Crystal & Symmetry & Theory & Result \\
\hline
monoclinic BaAu$_4$Sn$_4$ & C2/m, No. 12 & r²SCAN & mean Bader charge (Ba) 1.37 e; mean Bader charge (Au) -0.85 e; mean Bader charge (Sn) 0.50 e \\
tetragonal Fe$_4$Co$_3$ & I4/mmm, No. 139 & r²SCAN & mean Bader charge (Fe) 0.20 e; mean Bader charge (Co) -0.26 e \\
monoclinic CaSn$_2$Cl$_6$ & P2$_1$/c, No. 14 & r2SCAN+rVV10 & mean Bader charge (Ca) 1.61 e; mean Bader charge (Sn) 1.35 e; mean Bader charge (Cl) -0.72 e \\
tetragonal YRhPtSi$_2$ & I$\bar{4}$m2, No. 119 & r²SCAN & mean Bader charge (Y) 1.76 e; mean Bader charge (Rh) -0.85 e; mean Bader charge (Pt) -1.49 e; mean Bader charge (Si) 0.29 e \\
rhombohedral Ta$_2$Nb$_3$Mo$_2$ & R$\bar{3}$m, No. 166 & r²SCAN & mean Bader charge (Ta) 0.21 e; mean Bader charge (Nb) 0.32 e; mean Bader charge (Mo) -0.69 e \\
monoclinic Ag$_4$Au$_3$In & C2/m, No. 12 & r²SCAN & mean Bader charge (Ag) 0.08 e; mean Bader charge (Au) -0.29 e; mean Bader charge (In) 0.57 e \\
tetragonal Ta$_3$Si & I$\bar{4}$, No. 82 & r²SCAN & mean Bader charge (Ta) 0.53 e; mean Bader charge (Si) -1.59 e \\
monoclinic K$_2$SrMnBr$_6$ & P2$_1$/c, No. 14 & r2SCAN+U+rVV10 & mean Bader charge (K) 0.85 e; mean Bader charge (Sr) 1.58 e; mean Bader charge (Mn) 1.38 e; mean Bader charge (Br) -0.78 e \\